DFT results

PBE0-D3(BJ) on r2SCAN+rVV10 geometries predicts that the reaction Si-C + NH3 → Si-NH2 + H-C of one molecule with one Si-C bond in hydrogenated amorphous silicon carbide (SiC:H) with 42% H (modelled as Si40C44H60) (at one 1.92 Å bond picked for a low transition state, with the attacked Si bonded to 1 H and 3 C, and the leaving C to 4 Si at angles of 82°, 110° and 130° to the bond) (remark: the same calculation in r2SCAN+rVV10 missed its lab check on reaction energies; the glass is a bond-switching model; the molecule falls apart with no barrier) has an E(product) − E(empty glass) − E(free molecule) of -0.61 eV.
PBE0-D3(BJ)//ωB97X-D3(BJ) gives gaseous WF3(NH2) (name: amidotrifluorotungsten) a relative electronic energy of the triplet (singlet = 0) of 0.11 eV.
HSE06 ΔSCF on r2SCAN geometries gives a V_O-Mg_In pair in c-In2O3 (charge +1, on the In site with 6 O at 2.13 to 2.23 Å, atom: Mg with 5 O at 2.01 to 2.13 Å, part of the defect) (remark: such values missed their lab check, which had only other elements; the frozen core may make Mg's shifts 10 to 20% too large) a ΔE_B(Mg 2p) relative to Mg_In (q = -1) of 0.81 eV.
scalar-relativistic CCSD(T) gives an isolated pair of neutral C and Ti atoms (lowest electronic state found, spin-unrestricted) (remark: unlike r2SCAN's) a 2M_S at R = 0.125 Å of 2, a 2M_S at R = 0.15 Å of 2, a 2M_S at R = 0.2 Å of 2, a 2M_S at R = 0.25 Å of 2, a 2M_S at R = 0.3 Å of 2 and a 2M_S at R = 0.35 Å of 2.